Relaxed structures from a DFT study of C on P's site at the coherent twin boundary on (111) in BP (F-43m); a rotation twin

They can include metastable forms, forms that only their symmetry keeps from distorting, and reference structures, such as a clean host or a free molecule. Many lattices were held, and may come from another functional. Learned potentials proposed many of the starting structures, and made any amorphous part.

A periodic cell with the fault and a point defect at one site (168 B, 1 C and 167 P atoms, charge -1), relaxed in r2SCAN:
336
Lattice="9.6139 -5.5506 0 0 11.1011 0 0 0 36.678" pbc="T T T"
P 4.811 -2.777 1.955
P 8.014 -2.776 1.954
P 0.001 0 1.954
P 3.204 0 1.954
P 6.41 0 1.951
P 1.602 2.775 1.954
P 4.805 2.774 1.955
P 8.013 2.777 1.954
P 0.001 5.554 1.955
P 3.206 5.551 1.95
P 6.411 5.55 1.954
P 1.603 8.328 1.955
B 6.414 -3.702 2.613
B 1.602 -0.924 2.61
B 4.808 -0.925 2.605
B 8.013 -0.924 2.605
B 0.001 1.849 2.61
B 3.202 1.848 2.613
B 6.41 1.85 2.605
B 1.603 4.626 2.605
B 4.807 4.626 2.605
B 8.014 4.627 2.61
B 0.001 7.406 2.613
B 3.206 7.401 2.605
P 6.419 -3.705 4.582
P 1.599 -0.922 4.576
P 4.808 -0.925 4.567
P 8.013 -0.923 4.567
P 0 1.847 4.576
P 3.196 1.846 4.582
P 6.408 1.851 4.567
P 1.602 4.628 4.567
P 4.807 4.625 4.567
P 8.015 4.628 4.576
P 0 7.412 4.582
P 3.207 7.401 4.567
B 8.025 -4.632 5.248
B 3.206 -1.85 5.218
B 6.411 -1.85 5.221
B 1.59 0.918 5.248
B 4.806 0.925 5.221
B 8.012 0.928 5.221
B 0.001 3.702 5.218
B 3.204 3.701 5.221
B 6.409 3.701 5.218
B 1.603 6.478 5.221
B 4.809 6.476 5.221
B 0.001 9.267 5.248
P 8.037 -4.639 7.225
P 6.413 -1.85 7.181
P 3.204 -1.848 7.177
P 1.577 0.912 7.225
P 4.804 0.924 7.181
P 8.011 0.93 7.181
P 0 3.701 7.177
P 3.201 3.701 7.181
P 6.41 3.702 7.177
P 1.603 6.481 7.181
P 4.81 6.474 7.181
P 0 9.282 7.225
B 4.808 -2.774 7.827
B 8.014 -2.775 7.831
B 3.202 0 7.83
B 6.409 0.001 7.827
B 1.599 2.776 7.83
B 4.806 2.776 7.827
B 8.011 2.78 7.83
B 6.412 5.55 7.831
B 0 5.553 7.827
B 3.205 5.552 7.827
B 1.603 8.33 7.83
B 0 0.001 8.073
P 4.813 -2.778 9.811
P 8.045 -2.818 9.809
C 0 0.002 9.818
P 3.148 -0.005 9.809
P 6.408 0.002 9.809
P 1.568 2.733 9.809
P 4.799 2.773 9.81
P 8.033 2.828 9.809
P 6.464 5.545 9.809
P -0.001 5.561 9.81
P 3.204 5.553 9.809
P 1.58 8.379 9.809
B 8.213 -4.741 10.388
B 1.399 0.81 10.387
B -0.001 9.486 10.387
B 3.208 -1.851 10.459
B 6.43 -1.87 10.459
B 4.776 0.919 10.459
B 8.018 0.956 10.459
B -0.001 3.707 10.459
B 3.182 3.681 10.459
B 6.404 3.699 10.458
B 1.594 6.507 10.459
B 4.836 6.469 10.459
P 8.041 -4.641 12.378
P 6.413 -1.853 12.414
P 9.613 -1.852 12.417
P 3.201 -1.847 12.417
P 1.57 0.909 12.378
P 4.799 0.925 12.414
P 8.012 0.934 12.414
P 3.198 3.698 12.414
P 6.411 3.704 12.417
P 9.613 3.738 12.378
P 1.6 6.485 12.414
P 4.813 6.475 12.414
B 6.428 -3.71 13.047
B 3.184 1.841 13.047
B 9.613 1.875 13.047
B 9.612 -3.705 13.074
B 1.596 -0.92 13.074
B 4.807 -0.927 13.068
B 8.013 -0.921 13.068
B 6.405 1.853 13.068
B 1.599 4.63 13.068
B 4.805 4.624 13.068
B 8.016 4.63 13.074
B 3.207 7.403 13.068
P 6.417 -3.704 15.018
P 9.613 -3.699 15.031
P 1.6 -0.923 15.031
P 4.807 -0.925 15.03
P 8.011 -0.922 15.03
P 3.194 1.847 15.018
P 6.406 1.852 15.029
P 9.613 1.863 15.018
P 1.6 4.629 15.03
P 4.805 4.626 15.03
P 8.011 4.628 15.031
P 3.205 7.402 15.03
B 9.612 -5.549 15.689
B 4.811 -2.777 15.68
B 8.012 -2.774 15.686
B 3.202 0 15.685
B 6.408 0.002 15.687
B 9.612 0.008 15.68
B 1.599 2.777 15.686
B 4.8 2.773 15.68
B 8.009 2.778 15.685
B 3.203 5.552 15.687
B 6.409 5.551 15.686
B 1.602 8.329 15.686
P 9.613 -5.549 17.65
P 4.808 -2.776 17.645
P 8.01 -2.774 17.648
P 3.204 0.002 17.648
P 6.408 0.001 17.649
P 9.613 0.004 17.645
P 1.602 2.777 17.648
P 4.803 2.775 17.645
P 8.01 2.776 17.648
P 3.203 5.552 17.649
P 6.408 5.552 17.648
P 1.601 8.327 17.648
B 8.01 -4.624 18.306
B 3.205 -1.85 18.303
B 6.408 -1.85 18.306
B 9.613 -1.848 18.303
B 1.601 0.926 18.306
B 4.805 0.926 18.305
B 8.01 0.927 18.305
B 3.203 3.701 18.306
B 6.407 3.701 18.303
B 9.612 3.702 18.306
B 1.601 6.477 18.305
B 4.806 6.476 18.306
P 8.01 -4.625 20.268
P 3.204 -1.85 20.267
P 6.408 -1.85 20.268
P 9.613 -1.849 20.267
P 1.601 0.926 20.268
P 4.806 0.926 20.268
P 8.011 0.926 20.268
P 3.204 3.701 20.269
P 6.407 3.701 20.267
P 9.613 3.701 20.268
P 1.601 6.476 20.268
P 4.806 6.476 20.269
B 6.408 -3.7 20.926
B 9.613 -3.699 20.924
B 1.602 -0.925 20.924
B 4.806 -0.925 20.925
B 8.01 -0.925 20.925
B 3.204 1.851 20.925
B 6.408 1.851 20.925
B 9.613 1.851 20.925
B 1.601 4.626 20.925
B 4.806 4.626 20.925
B 8.01 4.626 20.924
B 3.203 7.401 20.925
P 6.409 -3.7 22.889
P 1.602 -0.925 22.888
P 4.806 -0.925 22.888
P 8.011 -0.925 22.888
P -0.001 1.851 22.888
P 3.204 1.851 22.888
P 6.409 1.851 22.888
P 1.601 4.626 22.888
P 4.806 4.626 22.888
P 8.011 4.626 22.888
P -0.001 7.401 22.888
P 3.204 7.401 22.888
B 4.806 -2.775 23.545
B 8.011 -2.775 23.545
B -0.001 0 23.544
B 3.204 0 23.545
B 6.408 0 23.545
B 1.602 2.775 23.545
B 4.806 2.775 23.545
B 8.011 2.775 23.545
B -0.001 5.551 23.545
B 3.204 5.551 23.545
B 6.409 5.551 23.545
B 1.602 8.326 23.545
P 4.807 -2.775 25.507
P 8.011 -2.775 25.507
P 0 0 25.506
P 3.204 0 25.507
P 6.409 0 25.507
P 1.602 2.775 25.507
P 4.807 2.775 25.507
P 8.011 2.775 25.507
P 0 5.55 25.507
P 3.204 5.551 25.507
P 6.409 5.55 25.507
P 1.602 8.326 25.507
B 8.011 -4.626 26.164
B 3.204 -1.85 26.165
B 6.409 -1.85 26.164
B 1.602 0.925 26.164
B 4.807 0.925 26.164
B 8.011 0.925 26.164
B 0 3.7 26.165
B 3.204 3.7 26.164
B 6.409 3.7 26.164
B 1.602 6.475 26.165
B 4.807 6.475 26.164
B 0 9.251 26.164
P 8.012 -4.626 28.152
P 3.205 -1.851 28.152
P 6.409 -1.851 28.152
P 1.602 0.924 28.151
P 4.807 0.924 28.151
P 8.012 0.924 28.151
P 0 3.7 28.152
P 3.205 3.7 28.151
P 6.409 3.7 28.151
P 1.602 6.475 28.152
P 4.807 6.475 28.151
P 0 9.25 28.151
B 4.807 -2.776 28.812
B 8.012 -2.776 28.812
B 0 -0.001 28.813
B 3.205 -0.001 28.812
B 6.409 -0.001 28.812
B 1.603 2.775 28.812
B 4.807 2.775 28.812
B 8.012 2.775 28.812
B 0 5.55 28.812
B 3.205 5.55 28.812
B 6.41 5.55 28.812
B 1.603 8.325 28.812
P 4.807 -2.776 30.773
P 8.012 -2.776 30.773
P 0 -0.001 30.774
P 3.205 -0.001 30.773
P 6.41 -0.001 30.773
P 1.603 2.774 30.773
P 4.807 2.774 30.773
P 8.012 2.774 30.773
P 0 5.55 30.773
P 3.205 5.55 30.773
P 6.41 5.55 30.773
P 1.603 8.325 30.773
B 6.41 -3.701 31.428
B 1.603 -0.926 31.429
B 4.808 -0.926 31.429
B 8.012 -0.926 31.429
B 0.001 1.849 31.429
B 3.205 1.849 31.428
B 6.41 1.849 31.428
B 1.603 4.625 31.429
B 4.808 4.625 31.429
B 8.012 4.625 31.429
B 0.001 7.4 31.429
B 3.205 7.4 31.429
P 6.41 -3.701 33.392
P 1.603 -0.926 33.393
P 4.808 -0.926 33.393
P 8.013 -0.926 33.393
P 0.001 1.849 33.393
P 3.206 1.849 33.392
P 6.41 1.85 33.393
P 1.603 4.625 33.393
P 4.808 4.625 33.393
P 8.012 4.625 33.393
P 0.001 7.4 33.393
P 3.206 7.4 33.393
B 8.013 -4.626 34.048
B 3.206 -1.851 34.049
B 6.411 -1.851 34.048
B 1.603 0.924 34.048
B 4.808 0.924 34.047
B 8.013 0.925 34.048
B 0.001 3.7 34.048
B 3.206 3.699 34.047
B 6.41 3.7 34.048
B 1.603 6.475 34.048
B 4.808 6.475 34.047
B 0.001 9.25 34.048
P 8.013 -4.626 36.012
P 3.206 -1.851 36.014
P 6.411 -1.851 36.012
P 1.603 0.925 36.012
P 4.808 0.924 36.012
P 8.013 0.925 36.012
P 0.001 3.701 36.013
P 3.205 3.699 36.012
P 6.41 3.7 36.013
P 1.603 6.476 36.012
P 4.809 6.475 36.012
P 0.001 9.251 36.012
B 4.81 -2.776 36.668
B 8.013 -2.776 36.667
B 0.001 0 36.667
B 3.205 0 36.667
B 6.411 0 36.665
B 1.603 2.775 36.667
B 4.807 2.774 36.668
B 8.013 2.776 36.667
B 0.001 5.552 36.668
B 3.206 5.55 36.665
B 6.411 5.55 36.667
B 1.603 8.326 36.668

A periodic cell with the fault and a point defect at one site (168 B, 1 C and 167 P atoms, charge -1), relaxed in r2SCAN:
336
Lattice="9.6139 -5.5506 0 0 11.1011 0 0 0 36.678" pbc="T T T"
P 4.806 -2.775 1.951
P 8.019 -2.781 1.965
P 0.003 0.002 1.958
P 3.2 0.001 1.958
P 6.408 -0.001 1.951
P 1.601 2.77 1.958
P 4.797 2.77 1.965
P 8.01 2.775 1.951
P 0 5.55 1.951
P 3.203 5.549 1.951
P 6.409 5.549 1.951
P 1.601 8.335 1.965
B 1.601 -0.91 2.63
B 4.804 -0.925 2.603
B 8.011 -0.926 2.604
B 0.012 1.842 2.63
B 3.19 1.841 2.63
B 6.408 1.849 2.603
B 1.601 4.622 2.603
B 4.806 4.624 2.604
B 8.013 4.626 2.603
B -0.001 7.4 2.604
B 3.204 7.4 2.604
B 6.408 7.4 2.604
P 6.409 -3.701 4.565
P 1.602 -0.896 4.608
P 4.801 -0.923 4.564
P 8.011 -0.927 4.564
P 0.026 1.834 4.608
P 3.178 1.834 4.608
P 6.408 1.849 4.564
P 1.602 4.618 4.564
P 4.806 4.624 4.564
P 8.017 4.628 4.564
P 0 7.401 4.564
P 3.203 7.4 4.564
B 8.013 -4.619 5.213
B 9.609 -1.856 5.213
B 6.404 -1.848 5.209
B 4.805 0.931 5.213
B 8.012 0.924 5.212
B 3.209 3.694 5.213
B 6.414 3.702 5.209
B 1.602 6.469 5.21
B 4.807 6.475 5.212
B 0.007 9.249 5.213
B 3.197 9.248 5.213
B 1.602 0.924 5.455
P 8.067 -4.621 7.166
P 3.173 -1.806 7.166
P 6.402 -1.847 7.168
C 1.604 0.925 7.168
P 4.752 0.929 7.166
P 8.012 0.925 7.17
P 3.182 3.65 7.166
P 0.024 3.65 7.166
P 6.416 3.704 7.168
P 1.603 6.467 7.168
P 4.807 6.475 7.17
P 0.032 9.296 7.166
B 0.202 0.116 7.735
B 3.004 0.115 7.736
B 1.603 2.543 7.735
B 4.786 -2.753 7.816
B 8.008 -2.773 7.809
B 6.379 0.006 7.816
B 4.812 2.777 7.809
B 8.034 2.798 7.816
B 0.009 5.521 7.816
B 3.196 5.52 7.816
B 6.441 5.557 7.816
B 1.603 8.32 7.809
P 4.802 -2.769 9.798
P 8.012 -2.774 9.794
P 0.033 0.018 9.761
P 3.174 0.018 9.761
P 6.401 0.001 9.798
P 1.604 2.739 9.761
P 4.809 2.775 9.794
P 8.019 2.782 9.798
P 0.003 5.542 9.798
P 3.203 5.542 9.798
P 6.42 5.552 9.798
P 1.603 8.324 9.794
B 8.028 -4.627 10.444
B 3.199 -1.837 10.444
B 4.792 0.923 10.444
B 0.01 3.688 10.444
B 3.197 3.688 10.444
B 0.008 9.265 10.444
B 6.408 -1.85 10.456
B 1.603 0.925 10.482
B 8.012 0.925 10.452
B 6.412 3.701 10.456
B 1.603 6.473 10.456
B 4.809 6.475 10.452
P 8.019 -4.626 12.407
P 3.203 -1.844 12.407
P 6.41 -1.85 12.414
P 1.603 0.925 12.425
P 4.802 0.924 12.407
P 8.013 0.925 12.411
P 0.005 3.696 12.407
P 3.202 3.695 12.407
P 6.411 3.7 12.413
P 1.604 6.476 12.414
P 4.808 6.476 12.412
P 0.003 9.257 12.407
B 6.413 -3.702 13.066
B 1.603 -0.924 13.075
B 4.807 -0.924 13.068
B 8.016 -0.927 13.066
B 3.205 1.85 13.075
B 6.408 1.849 13.065
B 0.002 1.85 13.075
B 1.604 4.624 13.068
B 4.805 4.624 13.066
B 8.014 4.627 13.068
B 0.001 7.405 13.066
B 3.206 7.404 13.066
P 6.411 -3.7 15.03
P 1.603 -0.926 15.034
P 4.808 -0.924 15.03
P 8.014 -0.925 15.03
P 0 1.851 15.035
P 3.207 1.851 15.034
P 6.409 1.85 15.029
P 1.603 4.625 15.031
P 4.807 4.625 15.03
P 8.013 4.626 15.03
P 0.001 7.403 15.03
P 3.206 7.403 15.03
B 4.809 -2.775 15.687
B 8.012 -2.774 15.69
B 0.001 0.001 15.69
B 3.206 0 15.69
B 6.411 0 15.687
B 1.603 2.776 15.69
B 4.808 2.776 15.689
B 8.012 2.776 15.687
B 0.002 5.552 15.687
B 3.205 5.552 15.687
B 6.41 5.551 15.687
B 1.603 8.326 15.69
P 4.808 -2.774 17.651
P 8.012 -2.774 17.652
P 0.001 0.001 17.652
P 3.206 0.001 17.652
P 6.41 0.001 17.65
P 1.603 2.776 17.652
P 4.808 2.776 17.652
P 8.012 2.776 17.65
P 0.001 5.551 17.651
P 3.206 5.552 17.651
P 6.41 5.551 17.651
P 1.603 8.326 17.652
B 8.012 -4.624 18.308
B 3.206 -1.85 18.308
B 6.41 -1.849 18.308
B 1.603 0.926 18.309
B 4.808 0.926 18.308
B 8.012 0.926 18.308
B 0.001 3.702 18.309
B 3.206 3.702 18.308
B 6.41 3.702 18.308
B 1.603 6.476 18.309
B 4.808 6.477 18.308
B 0.001 9.251 18.308
P 8.012 -4.624 20.272
P 3.206 -1.849 20.272
P 6.41 -1.849 20.272
P 1.603 0.926 20.272
P 4.808 0.926 20.272
P 8.012 0.926 20.271
P 0.001 3.702 20.272
P 3.206 3.702 20.272
P 6.41 3.702 20.272
P 1.603 6.477 20.272
P 4.808 6.477 20.271
P 0.001 9.252 20.272
B 6.41 -3.699 20.928
B 1.603 -0.924 20.928
B 4.808 -0.924 20.928
B 8.012 -0.924 20.928
B 0.001 1.851 20.928
B 3.205 1.852 20.928
B 6.41 1.851 20.928
B 1.603 4.627 20.928
B 4.808 4.627 20.928
B 8.012 4.627 20.928
B 0.001 7.402 20.928
B 3.205 7.402 20.928
P 6.41 -3.699 22.892
P 1.603 -0.924 22.892
P 4.808 -0.923 22.892
P 8.012 -0.923 22.892
P 0.001 1.852 22.892
P 3.206 1.852 22.892
P 6.41 1.852 22.892
P 1.603 4.627 22.892
P 4.808 4.627 22.892
P 8.012 4.627 22.892
P 0.001 7.402 22.892
P 3.205 7.402 22.892
B 4.807 -2.774 23.548
B 8.012 -2.774 23.548
B 0.001 0.002 23.548
B 3.205 0.002 23.548
B 6.41 0.002 23.548
B 1.603 2.777 23.548
B 4.807 2.777 23.548
B 8.012 2.777 23.548
B 0 5.552 23.548
B 3.205 5.552 23.548
B 6.41 5.552 23.548
B 1.603 8.327 23.548
P 4.807 -2.773 25.51
P 8.012 -2.773 25.51
P 0 0.002 25.51
P 3.205 0.002 25.51
P 6.41 0.002 25.51
P 1.603 2.777 25.51
P 4.807 2.777 25.51
P 8.012 2.777 25.51
P 0 5.552 25.51
P 3.205 5.553 25.51
P 6.41 5.553 25.51
P 1.603 8.328 25.51
B 8.012 -4.624 26.167
B 3.205 -1.848 26.167
B 6.409 -1.848 26.167
B 1.602 0.927 26.167
B 4.807 0.927 26.167
B 8.012 0.927 26.167
B 0 3.702 26.167
B 3.205 3.702 26.167
B 6.409 3.702 26.167
B 1.602 6.478 26.167
B 4.807 6.478 26.168
B 0 9.253 26.167
P 8.011 -4.624 28.154
P 3.204 -1.848 28.154
P 6.409 -1.848 28.155
P 1.602 0.927 28.155
P 4.807 0.927 28.155
P 8.011 0.927 28.155
P 0 3.702 28.154
P 3.204 3.702 28.154
P 6.409 3.702 28.155
P 1.602 6.478 28.154
P 4.806 6.478 28.155
P 0 9.253 28.154
B 4.807 -2.773 28.815
B 8.011 -2.773 28.815
B -0.001 0.002 28.815
B 3.204 0.002 28.815
B 6.409 0.002 28.815
B 1.602 2.777 28.815
B 4.806 2.777 28.815
B 8.011 2.777 28.815
B 0 5.552 28.815
B 3.204 5.552 28.815
B 6.409 5.552 28.815
B 1.602 8.328 28.815
P 9.613 -5.549 30.776
P 4.806 -2.774 30.777
P 8.011 -2.774 30.776
P 3.204 0.002 30.776
P 6.408 0.001 30.776
P 9.613 0.002 30.776
P 1.601 2.777 30.776
P 4.806 2.777 30.776
P 8.01 2.777 30.776
P 3.203 5.552 30.776
P 6.408 5.552 30.777
P 1.601 8.327 30.776
B 6.408 -3.699 31.431
B 9.613 -3.699 31.431
B 1.601 -0.924 31.431
B 4.806 -0.924 31.432
B 8.011 -0.924 31.431
B 3.204 1.852 31.431
B 6.408 1.852 31.431
B 9.613 1.852 31.431
B 1.601 4.627 31.432
B 4.806 4.627 31.431
B 8.01 4.627 31.432
B 3.203 7.402 31.431
P 6.408 -3.7 33.395
P 9.612 -3.7 33.395
P 1.601 -0.924 33.395
P 4.806 -0.925 33.397
P 8.01 -0.925 33.395
P 3.203 1.851 33.395
P 6.407 1.851 33.395
P 9.612 1.851 33.395
P 1.601 4.627 33.396
P 4.805 4.626 33.395
P 8.01 4.626 33.396
P 3.203 7.402 33.395
B 1.601 0.926 34.049
B 8.01 0.925 34.049
B 4.805 6.476 34.049
B 8.011 -4.625 34.05
B 6.409 -1.851 34.051
B 9.612 -1.85 34.05
B 3.203 -1.849 34.05
B 4.805 0.926 34.05
B 3.203 3.7 34.05
B 6.406 3.7 34.051
B 9.613 3.701 34.05
B 1.601 6.478 34.051
P 8.011 -4.626 36.015
P 6.41 -1.852 36.017
P 3.202 -1.849 36.015
P 1.6 0.925 36.013
P 4.804 0.924 36.015
P 8.01 0.925 36.013
P -0.001 3.699 36.015
P 3.202 3.699 36.015
P 6.405 3.699 36.017
P 9.613 3.702 36.015
P 1.601 6.478 36.017
P 4.805 6.475 36.013
B 8.014 -2.778 36.674
B 0 0 36.67
B 3.201 0 36.67
B 6.407 -0.001 36.666
B 9.612 -0.001 36.666
B 1.601 2.773 36.67
B 4.801 2.772 36.674
B 8.01 2.775 36.666
B 3.203 5.55 36.666
B 6.408 5.55 36.666
B 1.601 8.33 36.674
B 4.805 8.325 36.666

A periodic cell with the fault and a point defect at one site (168 B, 1 C and 167 P atoms, charge -1), relaxed in r2SCAN:
336
Lattice="9.6139 -5.5506 0 0 11.1011 0 0 0 36.678" pbc="T T T"
P 4.807 -2.775 1.951
P 8.012 -2.776 1.951
P 0 0 1.951
P 3.204 0 1.951
P 6.409 0 1.951
P 1.602 2.775 1.951
P 4.806 2.775 1.951
P 8.011 2.775 1.951
P 0 5.551 1.951
P 3.204 5.551 1.951
P 6.409 5.55 1.951
P 1.602 8.326 1.951
B 6.41 -3.701 2.606
B 1.602 -0.925 2.606
B 4.806 -0.925 2.605
B 8.012 -0.926 2.606
B 0 1.85 2.606
B 6.408 1.85 2.606
B 3.204 1.85 2.606
B 1.602 4.625 2.605
B 4.806 4.625 2.606
B 8.011 4.625 2.605
B -0.001 7.402 2.606
B 3.204 7.402 2.606
P 1.602 -0.925 4.57
P 4.806 -0.926 4.57
P 8.013 -0.927 4.571
P 0.001 1.849 4.57
P 3.203 1.848 4.57
P 6.407 1.848 4.57
P 1.602 4.624 4.57
P 4.804 4.624 4.57
P 8.011 4.625 4.57
P -0.001 7.402 4.57
P 3.204 7.402 4.571
P 6.41 7.399 4.571
B 8.014 -4.628 5.227
B 6.409 -1.851 5.222
B 3.204 -1.848 5.227
B 1.602 0.924 5.226
B 4.803 0.923 5.227
B 8.011 0.924 5.221
B 0.002 3.697 5.227
B 3.201 3.697 5.227
B 6.408 3.699 5.222
B 1.602 6.475 5.222
B 4.806 6.475 5.221
B 0 9.253 5.227
P 8.018 -4.629 7.193
P 6.409 -1.852 7.183
P 3.202 -1.845 7.192
P 1.601 0.923 7.191
P 4.8 0.922 7.192
P 8.011 0.923 7.182
P 0.004 3.694 7.193
P 3.199 3.694 7.193
P 6.408 3.699 7.183
P 1.602 6.474 7.183
P 4.806 6.474 7.182
P 0.001 9.256 7.192
B 4.806 -2.776 7.836
B 8.011 -2.777 7.838
B 6.408 -0.002 7.836
B 4.806 2.774 7.838
B 8.011 2.775 7.836
B 0 5.548 7.836
B 3.203 5.548 7.836
B 6.41 5.549 7.836
B 1.602 8.324 7.838
B 0.012 0.006 7.864
B 3.192 0.006 7.863
B 1.602 2.759 7.864
P 4.807 -2.775 9.82
P 8.016 -2.78 9.823
P 6.407 -0.003 9.82
P 4.802 2.771 9.822
P 8.011 2.775 9.82
P 0.001 5.549 9.82
P 3.203 5.548 9.82
P 6.41 5.548 9.82
P 1.602 8.33 9.822
P 0.025 0.013 9.864
P 3.179 0.013 9.864
P 1.602 2.744 9.864
B 6.413 -1.854 10.472
B 3.209 -1.847 10.475
B 4.804 0.916 10.475
B 8.011 0.923 10.47
B 0.007 3.701 10.475
B 3.197 3.701 10.475
B 6.405 3.696 10.472
B 9.608 3.703 10.475
B 1.602 6.479 10.472
B 4.806 6.474 10.47
B 8.013 6.467 10.475
B 1.602 0.923 10.712
P 8.066 -4.631 12.427
P 6.416 -1.855 12.429
P 3.181 -1.803 12.427
C 1.602 0.923 12.426
P 4.752 0.92 12.427
P 8.011 0.924 12.427
P 0.031 3.654 12.427
P 3.174 3.654 12.427
P 6.403 3.696 12.429
P 1.602 6.481 12.429
P 4.807 6.475 12.427
P 0.024 9.299 12.427
B 1.603 -0.696 12.996
B 0.2 1.734 12.996
B 3.005 1.734 12.996
B 6.438 -3.709 13.073
B 4.81 -0.928 13.07
B 8.032 -0.947 13.073
B 6.381 1.842 13.073
B 1.602 4.627 13.07
B 4.786 4.604 13.073
B 8.009 4.623 13.07
B 0.007 7.427 13.073
B 3.197 7.427 13.073
P 6.416 -3.703 15.03
P 1.603 -0.89 14.992
P 4.804 -0.924 15.032
P 8.017 -0.93 15.03
P 0.031 1.832 14.992
P 3.174 1.832 14.992
P 6.403 1.848 15.03
P 1.603 4.621 15.032
P 4.802 4.62 15.03
P 8.015 4.627 15.032
P 0.002 7.407 15.03
P 3.204 7.407 15.03
B 4.811 -2.775 15.684
B 8.032 -2.787 15.662
B 0.007 0.003 15.689
B 3.199 0.002 15.688
B 6.41 -0.003 15.684
B 1.603 2.768 15.689
B 4.787 2.763 15.662
B 8.009 2.776 15.684
B 6.409 5.547 15.684
B 0.003 5.552 15.684
B 3.203 5.552 15.684
B 1.603 8.348 15.662
P 4.809 -2.775 17.646
P 8.022 -2.781 17.634
P 0.001 0 17.646
P 3.205 0 17.646
P 6.411 -0.001 17.646
P 1.603 2.774 17.646
P 4.798 2.77 17.634
P 8.011 2.775 17.646
P 6.409 5.55 17.646
P 0.001 5.552 17.646
P 3.205 5.552 17.646
P 1.603 8.336 17.634
B 8.014 -4.627 18.302
B 6.416 -1.853 18.296
B 3.206 -1.848 18.301
B 1.603 0.925 18.305
B 4.806 0.924 18.301
B 8.012 0.925 18.302
B 0.003 3.7 18.301
B 3.204 3.7 18.301
B 6.404 3.697 18.296
B 1.603 6.482 18.296
B 4.808 6.476 18.303
B 0 9.253 18.301
P 8.013 -4.625 20.264
P 6.413 -1.851 20.261
P 3.206 -1.85 20.264
P 1.603 0.926 20.266
P 4.808 0.926 20.264
P 8.013 0.926 20.265
P 0.001 3.701 20.264
P 3.206 3.701 20.264
P 6.408 3.699 20.261
P 1.604 6.479 20.261
P 4.808 6.476 20.265
P 0.001 9.251 20.264
B 6.411 -3.7 20.921
B 1.604 -0.925 20.922
B 4.809 -0.925 20.919
B 8.013 -0.925 20.921
B 0.001 1.851 20.922
B 3.206 1.851 20.922
B 6.41 1.85 20.921
B 1.604 4.627 20.919
B 4.808 4.626 20.921
B 8.012 4.625 20.919
B 0.001 7.402 20.921
B 3.206 7.402 20.921
P 6.411 -3.7 22.884
P 1.604 -0.925 22.884
P 4.809 -0.925 22.883
P 8.013 -0.924 22.884
P 0.001 1.851 22.885
P 3.206 1.851 22.884
P 6.411 1.851 22.884
P 1.604 4.627 22.883
P 4.808 4.626 22.884
P 8.012 4.626 22.883
P 0.002 7.401 22.884
P 3.206 7.401 22.884
B 4.808 -2.775 23.541
B 8.013 -2.775 23.541
B 0.001 0 23.54
B 3.206 0.001 23.54
B 6.41 0.001 23.541
B 1.604 2.776 23.54
B 4.808 2.776 23.541
B 8.013 2.776 23.541
B 0.001 5.551 23.541
B 3.206 5.551 23.541
B 6.411 5.551 23.541
B 1.604 8.326 23.541
P 4.808 -2.774 25.503
P 8.012 -2.774 25.503
P 0.001 0.001 25.503
P 3.206 0.001 25.503
P 6.41 0.001 25.503
P 1.603 2.776 25.503
P 4.808 2.776 25.503
P 8.013 2.776 25.503
P 0.001 5.551 25.503
P 3.206 5.551 25.503
P 6.41 5.551 25.503
P 1.603 8.327 25.503
B 8.012 -4.625 26.161
B 3.206 -1.849 26.161
B 6.41 -1.849 26.161
B 1.603 0.926 26.16
B 4.808 0.926 26.161
B 8.013 0.926 26.161
B 0.001 3.701 26.161
B 3.206 3.701 26.161
B 6.41 3.701 26.161
B 1.603 6.476 26.161
B 4.808 6.477 26.161
B 0.001 9.252 26.161
P 8.012 -4.624 28.148
P 3.205 -1.849 28.148
P 6.41 -1.849 28.148
P 1.603 0.926 28.147
P 4.808 0.926 28.148
P 8.012 0.926 28.148
P 0.001 3.702 28.148
P 3.205 3.702 28.148
P 6.41 3.702 28.148
P 1.603 6.477 28.148
P 4.808 6.477 28.148
P 0.001 9.252 28.148
B 4.808 -2.774 28.809
B 8.012 -2.774 28.809
B 0.001 0.001 28.809
B 3.205 0.001 28.809
B 6.41 0.001 28.809
B 1.603 2.776 28.809
B 4.808 2.776 28.809
B 8.012 2.777 28.809
B 0.001 5.552 28.809
B 3.205 5.552 28.809
B 6.41 5.552 28.809
B 1.603 8.327 28.809
P 4.807 -2.774 30.77
P 8.012 -2.774 30.77
P 0 0.001 30.77
P 3.205 0.001 30.77
P 6.41 0.001 30.77
P 1.603 2.777 30.77
P 4.807 2.777 30.77
P 8.012 2.777 30.77
P 0 5.552 30.77
P 3.205 5.552 30.77
P 6.41 5.552 30.77
P 1.603 8.327 30.77
B 6.41 -3.699 31.426
B 1.603 -0.924 31.426
B 4.807 -0.924 31.426
B 8.012 -0.924 31.425
B 0 1.852 31.426
B 3.205 1.852 31.426
B 6.41 1.852 31.426
B 1.603 4.627 31.425
B 4.807 4.627 31.426
B 8.012 4.627 31.426
B 0 7.402 31.426
B 3.205 7.402 31.426
P 6.409 -3.699 33.389
P 1.602 -0.924 33.39
P 4.807 -0.924 33.389
P 8.012 -0.924 33.389
P 0 1.851 33.389
P 3.205 1.851 33.39
P 6.409 1.851 33.389
P 1.602 4.627 33.389
P 4.807 4.627 33.389
P 8.012 4.627 33.39
P 0 7.402 33.389
P 3.205 7.402 33.389
B 8.012 -4.624 34.045
B 3.205 -1.849 34.045
B 6.409 -1.849 34.045
B 1.602 0.926 34.045
B 4.807 0.926 34.045
B 8.012 0.926 34.045
B 0 3.702 34.045
B 3.205 3.702 34.045
B 6.409 3.701 34.045
B 1.602 6.477 34.045
B 4.807 6.477 34.045
B 0 9.252 34.045
P 8.011 -4.625 36.009
P 3.205 -1.85 36.009
P 6.409 -1.85 36.009
P 1.602 0.926 36.009
P 4.807 0.926 36.009
P 8.011 0.926 36.009
P 0 3.701 36.009
P 3.204 3.701 36.009
P 6.409 3.701 36.009
P 1.602 6.476 36.009
P 4.807 6.476 36.009
P 0 9.251 36.009
B 4.807 -2.775 36.665
B 8.011 -2.775 36.664
B 0 0.001 36.664
B 3.204 0.001 36.664
B 6.409 0 36.665
B 1.602 2.776 36.664
B 4.806 2.776 36.664
B 8.011 2.776 36.664
B 0 5.551 36.664
B 3.204 5.552 36.664
B 6.409 5.551 36.665
B 1.602 8.327 36.664
